Computed values

| formula | symmetry | case | theory | remark | result |
|---|---|---|---|---|---|
| (0001) facet of a graphite crystal | - | one impact of a neutral 5 eV Ar atom, incidence angle 45° from the surface normal, impact parameters 1.47 and 0.92 Å to two top-layer C atoms, slab at 0 K | r²SCAN molecular dynamics | one trajectory, not a mean | deepest penetration of the argon projectile beneath the uppermost slab atom (negative if it stays above that atom) -2.01 angstrom; minimum projectile–C separation during the impact 2.35 angstrom |
| a-InGaO (In:Ga = 1:2) | - | In atom (bonded to 5 O and 1 H; to 5 O without the defect; 1.97 Å from the defect) at an O vacancy holding one H (charge +1; as H on metal; the missing O was bonded to 2 In and 1 Ga; nearest metals Ga at 1.9 Å, In at 2.2 Å, In at 2.4 Å, Ga at 3.0 Å and Ga at 3.4 Å) | HSE06 on r²SCAN geometries | such values missed their lab check, which had only other elements; a learned potential made the glass; the sign means little, as η is near 1 | QCC C_Q for In-115 216 MHz |
| polar orthorhombic (Pca21) ZrO2 with Ce on 6.25% of the cation sites, with the dopants filling adjacent cation planes in turn, normal to the polar phase's b axis | - | stress-free, Zr30Ce2O64 cell, single domain, axis 1 the long one and 3 along the polarization as counted from fluorite | HSE06 | not checked against measurements | piezoelectric coefficient e33 -1.56 C/m2; piezoelectric coefficient e31 -2.01 C/m2; piezoelectric coefficient e32 -1.85 C/m2; piezoelectric coefficient e15 -0.30 C/m2; piezoelectric coefficient e24 0.64 C/m2 |
| AlH(CH3)Cl(ads) → Al(CH3)Cl(ads) + H(ads) on RhAl(110) with mixed Al/Rh termination | - | - | rev-vdW-DF2 | - | dTS(Al-H), breaking bond 2.67 angstrom; magnitude of the TS imaginary frequency with the slab atoms held fixed 269 cm-1; net atomic Bader charges summed over the adsorbate in the transition state 0.20 e; zero-point energy contribution to the forward activation barrier -0.04 eV |
| monoclinic As2Se3 | - | Si atom occupying an As lattice site, occupying 4e with 3 Se neighbours at an average 2.42 Å | DD-RSH-CAM | - | nearest-neighbour distance dNN of Si (neighbour: Se), charge +1 2.26 angstrom; silicon displacement from the lattice site in the +1 charge state 0.57 angstrom; nearest-neighbour distance dNN of Si (neighbour: Se), charge -1 2.39 angstrom; silicon displacement from the lattice site in the -1 charge state 0.07 angstrom |
| gas-phase dissociation SeH(SiMe3)⁺ → SeH + SiMe3⁺ | - | - | ωB97M-V//ωB97X-D3(BJ) | not checked against measurements | E_diss at 0 K 1.13 eV |
| interstitial F in amorphous In-Ga-Zn oxide (In:Ga:Zn = 2:1:2) | - | at a site where it rests at charge -1 as a fluoride ion, with F bonded to Zn at 1.97 Å, In at 2.32 Å, Fermi level at the conduction band minimum, against ½F2 | HSE06 | a learned potential made the glass; not checked against measurements; one site in one model | E_f (q = -1) -2.92 eV |
| Ce-doped wurtzite Zn0.67Mg0.33O with Ce on 4.17% of cation sites and charge-compensating vacancies on 4.17% of cation sites | - | cell and ions relaxed to zero stress, single Zn28Mg16Ce2O48 SQS cell | r²SCAN+rVV10 | not checked against measurements | longitudinal acoustic velocity along c (open circuit) 5.57 km/s |
| amorphous Al2O3 with 7.2 OH per nm² | - | reaction [C4H9O3P]H* + MoOCl4 → [C4H9O3P]MoOCl3* + HCl at a full inhibitor layer of butylphosphonic acid (bound by BuPO3H2 + OH* → PC4H10O3* + H2O; 5.4 per nm²), 1.11 nm² cell | r²SCAN+rVV10 | not checked against measurements; from a constrained structure, not a true saddle; one patch of a glass that a learned potential made; the reference layer relaxed to a lower form; the slab has a lower form; the true top may be higher | apparent activation energy relative to the separated reactants 0.82 eV; Ea from the adsorbed state 1.30 eV |
| Si-rich a-SiN:H with 13 at.% H (Si52N56H16 model) | - | reaction Si-Si + HF → Si-F + H-Si of one molecule with one Si-Si bond, at one 2.41 Å bond picked as typical, with the attacked Si bonded to 1 H, 2 N and 1 Si, and the leaving Si to 3 N and 1 Si at angles of 107°, 110° and 111° to the bond, with the molecule beside it, before it reacts | r²SCAN+rVV10 | the glass is a bond-switching model | partial charge of the attacked silicon from Bader analysis 2.18 e; AIM charge on the departing silicon atom 2.37 e; partial charge (Bader) on the molecule's F -0.81 e; transferred-H Bader charge 0.68 e |
| In-doped wurtzite AlN with In on 25% of cation sites, confined to alternate (0001) planes | - | unstrained Al36In12N48 supercell | LDA | - | longitudinal acoustic velocity along c (open circuit) 9.00 km/s |
| TiO2 in the amorphous state | - | reaction Ti-O + H2 → Ti-H + H-O of one molecule with one Ti-O bond, for cleavage of one 1.83 Å bond selected for a low transition-state energy, where the attacked Ti has 6 O neighbors and the departing O has 2 Ti neighbors, with an Ti–O–Ti angle of 146° | PBE0-D3(BJ) on r²SCAN+rVV10 geometries | not checked against measurements; a learned potential made the glass; the search is unsure in glasses with a metal | initial-state energy (molecule next to the bond) referenced to the free gas and the bare glass 0.24 eV |
| O vacancy decorated with 2 F atoms near the amorphous Al2O3/amorphous InGaZn4O7 interface | - | within non-crystalline Al2O3, 0.2 Å from interface no. 1 | HSE06 | one site in one model; the glass itself may hold the carrier; this method missed its lab check | thermodynamic transition level ε(+2/0) relative to the valence band maximum of amorphous InGaZn4O7 0.68 eV |
| native copper oxide modeled as Cu2O(100) with 5.6 bridging OH nm⁻² | - | H2 adsorbed on a full inhibitor layer of 3-hexyne (bound by hexyne + H* → C6H11*; 2.8 per nm²), 1.43 nm² periodic slab, gas held at 10 Pa | transition-state theory on optB88-vdW//r²SCAN+rVV10 | r2SCAN+rVV10 missed its lab check on layers' densities and losses | log10 of the fractional coverage of physisorbed or chemisorbed intact molecules in equilibrium with the gas at 250 °C, not counting reactions -7.9 |
| SiH2F(a) → SiH2(a) + F(a) on the Si-terminated (112) face of the tetragonal polymorph of MoSi2 | - | - | r²SCAN+rVV10//rev-vdW-DF2 | the same calculation in rev-vdW-DF2 missed its lab check | Ea from the adsorbed reactant 0.77 eV |
| the gas-phase ion-pair formation e⁻ + TeH(SiH3) → Te(SiH3)⁺ + H⁻ + e⁻ | - | - | CCSD(T)//ωB97X-D3(BJ) | not checked against measurements | thermochemical onset at 0 K 10.49 eV |
| beta-Ga2O3 | - | In atom occupying a Ga lattice site, octahedral Ga position, charge q = 0, defect density 1e20 cm⁻³ | HSE06 (partly with r²SCAN force constants) + T-matrix and Boltzmann transport | the same calculation in r2SCAN missed its lab check | average defect scattering rate of 1.5 THz phonons from the force-constant difference alone 0.36 ns⁻¹; average defect scattering rate of 2 THz phonons from the force-constant difference alone 1.4 ns⁻¹; average defect scattering rate of 3 THz phonons from the force-constant difference alone 6.5 ns⁻¹; average defect scattering rate of 4 THz phonons from the force-constant difference alone 22 ns⁻¹; average defect scattering rate of 6 THz phonons from the force-constant difference alone 19 ns⁻¹ |
| S in place of one Ru atom 0.7 Å below the Ru(10-10) surface | - | S relaxes off the site | RPBE on rescaled rev-vdW-DF2 geometries | the same calculation in rev-vdW-DF2 missed its lab check on pure metals | substitutional formation energy E_f (μ_S from gaseous H2S minus H2, μ_Ru from bulk solid Ru) -0.74 eV; energy of segregation from the corresponding site 4.6 Å deep to this site (negative if favorable) -3.15 eV |
| a 3-atom Ag cluster on bare MgO(100) | - | unreacted with the surface | rev-vdW-DF2 | the same calculation in r2SCAN+rVV10 missed its lab check; the flat form isn't level | energy of the heaped or upright form less the flat-lying form -0.11 eV |
| gas-phase negative ion formation via e⁻ + YBr3 → YBr2 + Br⁻ | - | - | CCSD(T)//ωB97X-D3(BJ) | not checked against measurements | thermochemical onset at 0 K 1.39 eV |
| OH-terminated 4H-SiC(0001) (one OH per surface Si atom) | - | C atom (bonded to 3 H and O; one of 4 alike) of intact adsorbed Hf(OMe)4, adsorbate coverage of 1.02 per nm² | HSE06 ΔSCF on r²SCAN+rVV10 geometries | its lab check passed, but had no case like this; an idealized termination | C 1s binding energy (referenced to the vacuum level of the adsorbate-free surface, calibrated to one measured line) 290.58 eV; XPS chemical shift of C 1s from the substrate component 2.72 eV |
| amorphous SiO2 with a methylated surface, used as a model of SiOCH, having 2.8 Si-CH3 and 1.4 OH per square nanometer | - | reaction O-H* + Hf(NO3)4 → O-Hf(NO3)3* + HNO3, cell footprint 1.45 nm² | r²SCAN+rVV10 | one patch of a glass that a learned potential made; the saddle covers only an earlier part of the step; the slab may have a lower form | zero-point energy of the transition state less that of the separated reactants 0.04 eV |
| bare copper(111) | - | trimethylaluminium adsorbed on a full inhibitor layer of acetic acid (bound by AcOH → C2H3O2* + ½ H2; 6.7 per nm²), 1.48 nm² periodic slab, gas held at 10 Pa | transition-state theory on rev-vdW-DF2//r²SCAN+rVV10 | not checked against measurements; with estimated vibrations | log10 of the fractional coverage of physisorbed or chemisorbed intact molecules in equilibrium with the gas at 250 °C, not counting reactions -9.4 |
| adsorbed CH3CO2H on the bare (100) facet of TiN | - | 0.86 intact molecules per nm² | r²SCAN+rVV10 | - | shortest O-Ti bond length between adsorbate and surface 2.17 angstrom; shortest H···N hydrogen-bond distance (adsorbate O-H donor) 1.55 angstrom; largest O-H bond length change upon adsorption 0.092 angstrom; largest C-O bond length change upon adsorption -0.050 angstrom; maximum change in C–C bond length upon adsorption -0.003 angstrom |
| Pd2Si | P-62m, no. 189 | random distribution of palladium vacancies, 3.2 defects per 100 lattice sites, i.e. 5% of the Pd sublattice | LDA on PBEsol geometries | - | DOS at EF 0.20 states/(eV atom) |
| polar orthorhombic (Pca21) ZrO2 with Ca on 3.12% of the cation sites and compensating vacancies on 1.56% of the O sites | - | coherently strained (001) film, -1% biaxial, disorder represented by one Zr31CaO63 quasirandom cell, single ferroelectric domain, 1-axis long, 3-axis parallel to the fluorite-referenced polarization | LDA | not checked against measurements | piezoelectric coefficient e33 -1.36 C/m2; piezoelectric coefficient e31 -0.44 C/m2; piezoelectric coefficient e32 -1.77 C/m2; piezoelectric coefficient e15 -0.02 C/m2; piezoelectric coefficient e24 0.82 C/m2 |
| SiMe3Cl adsorbed on Mo(110), with half a layer of O in threefold hollows (2×1) | - | coverage 0.89 per nm², reacted: split into SiC3H9 (on O) and Cl (on Mo), 1 Si-Cl bond opened | rev-vdW-DF2 | not checked against measurements; other products may be lower | reactive chemisorption energy, gas-phase reference (negative = exothermic) -1.79 eV |
| hexagonal GaN | - | As atom occupying a Ga lattice site, charge 0, atom: N with 4 Ga at 1.87 to 2.21 Å, 2.7 Å from the defect | r²SCAN ΔSCF | such values missed their lab check | binding-energy shift of the N 1s photoemission peak from its position in the defect-free material -1.46 eV; N 1s initial-state CLS vs. defect-free bulk -1.36 eV; final-state term of the N 1s CLS (referenced to the defect-free bulk) -0.10 eV |
| B–Pb pair (neutral atoms, isolated) | - | lowest potential curve found, separated-atom asymptote set to zero | scalar-relativistic r²SCAN | not checked against measurements; lacks spin-orbit coupling, which matters here | two-body interaction energy at 0.8 Å separation 142.3 eV; two-body interaction energy at 0.9 Å separation 88.76 eV; two-body interaction energy at 1 Å separation 56.58 eV; two-body interaction energy at 1.1 Å separation 36.42 eV; two-body interaction energy at 1.2 Å separation 23.33 eV; two-body interaction energy at 1.3 Å separation 14.62 eV |
| aqueous-phase Si-N cleavage by HF + HCl in Si(NH2)3-NHSiH3 (SiN cluster model) | - | 3 further explicit waters, etchant at 1 mol/L, its parts already together, a second alternative to the lowest path found, associative path | r²SCAN-D4/SMD//B3LYP-D4 | this method missed its lab check; ωB97M-V's Si-N barriers are far below those from measured etch rates | Gibbs energy of activation at 25 °C taken as the largest increase from the reactants or any preceding minimum 60.2 kJ mol⁻¹ |
| gas-phase dissociation GaMe2(SiH3) → GaMe2 + SiH3 | - | - | CCSD(T)//ωB97X-D3(BJ) | not checked against measurements | D_0 2.98 eV |
| amorphous multicomponent oxide with In, Ga and Zn cations in a mole ratio of 1:2:1 | - | Ga atom (bonded to 5 O; to 4 O without the defect; 3.28 Å from the defect) at an O vacancy holding one H (charge +1; as H on metal; the missing O was bonded to 3 Ga; nearest metals Ga at 1.7 Å, Ga at 2.7 Å, Zn at 3.2 Å, Ga at 3.3 Å and Zn at 3.5 Å) | r2SCAN | not checked against measurements; a learned potential made the glass; without the cell's charged background, about 0.2 eV higher per unit of positive charge; with the core hole its sign may differ | initial-state Ga 1s core-level binding energy shift relative to the Ga average in the defect-free film 0.38 eV; change in the atom's initial-state Ga 1s binding energy on introducing the defect 0.14 eV |